Simulation summary

Within r2SCAN+rVV10, the reaction [C4H11O3Si]H* + Hf(NMe2)4 → [C4H11O3Si]Hf(NMe2)3* + HNMe2 (Hf(NMe2)4 = tetrakis(dimethylamido)hafnium) at a full inhibitor layer of butyltrihydroxysilane (bound by Si(nBu)(OH)3 → SiC4H11O3* + ½ H2; 5.4 per nm²) on bare W(110) surface (supercell area of 1.48 nm²) (remark: not checked against measurements; from a constrained structure, not a true saddle) is found to have an ETS relative to the separated reactants of 3.28 eV and an activation energy Ea referenced to the adsorbed state of 3.85 eV.
Within rev-vdW-DF2//r2SCAN+rVV10, tetrakis(dimethylamido)hafnium adsorbed on a full inhibitor layer of CF3COOH (bound by CF3COOH + OH* → C2O2F3* + H2O; 4.2 per nm²) on non-crystalline HfO2 with 6.7 surface OH groups per square nanometer (supercell area of 1.19 nm²) (remark: not checked against measurements; one patch of a glass that a learned potential made) is found to have an E_ads of the molecule (negative = bound) of -0.59 eV.
Within optB88-vdW//r2SCAN+rVV10, the reaction Mo(CO)6 → Mo(CO)5* + CO* at a full inhibitor layer of acetylacetone (enol) (bound by Hacac → C5H7O2* + ½ H2; 3.4 per nm²), less one molecule per cell, on clean TiN(100) surface (supercell area of 1.78 nm²) (remark: not checked against measurements; the top may be a constrained point on the way into the layer) is found to have an ETS relative to the separated reactants of 0.02 eV, an activation energy Ea referenced to the adsorbed state of 0.54 eV and an increase in TS energy caused by the inhibitor, relative to the uninhibited surface, each at its best site of 0.83 eV.
Within transition-state theory on HSE06-D3(BJ)//r2SCAN+rVV10, the reaction Ru(EtCp)2 → RuC14H17* + H* (Ru(EtCp)2 = bis(ethylcyclopentadienyl)ruthenium) at a full inhibitor layer of aniline (bound by aniline → C6H6N* + H*; 1.4 per nm²), less one molecule per cell, on dried amorphous SiO2 with 1.4 × 10¹⁴ free OH/cm² and strained, exposed surface Si (1.45 nm² supercell, gas pressure 10 Pa) (remark: not checked against measurements; an unconfirmed saddle; crowded by its periodic images; one patch of a glass that a learned potential made; the slab has a lower form; with estimated vibrations) is found to have an Arrhenius activation energy Ea with the adsorbed state as initial state, T = 250 °C of 0.85 eV and a log10 of the forward rate constant from the adsorbed state (s⁻¹) at 250 °C of 2.9.
Within optB88-vdW//r2SCAN+rVV10, the reaction MoCl5 → MoCl4* + Cl* at a full inhibitor layer of butanethiol (bound by BuSH → C4H9S* + ½ H2; 5.9 per nm²), less one molecule per cell, on bare Cu(100) surface (supercell area of 1.01 nm²) (remark: not checked against measurements; an inhibitor lifts off the surface, over an unknown barrier; includes a rearrangement of the surface; the inhibitors move aside, over an unknown barrier; the reference layer relaxed to a lower form; the top may be a constrained point on the way into the layer) is found to have an ETS relative to the separated reactants of 0.00 eV and an increase in TS energy caused by the inhibitor, relative to the uninhibited surface, each at its best site of 3.01 eV.
Within transition-state theory on r2SCAN+rVV10, the reaction Hf(NMe2)4 → Hf(NMe2)3* + NMe2* (Hf(NMe2)4 = tetrakis(dimethylamido)hafnium) at a full inhibitor layer of 1-octanethiol (bound by OctSH → C8H17S* + ½ H2; 5.7 per nm²) on bare Ru(0001) surface (1.57 nm² supercell, gas pressure 10 Pa) (remark: not checked against measurements; from a constrained structure, not a true saddle; with estimated vibrations) is found to have a log10 of the attempt frequency for reaction from the adsorbed state in s⁻¹ at 250 °C of 8.6 and a log10 of the forward rate constant from the adsorbed state (s⁻¹) at 250 °C of -83.5.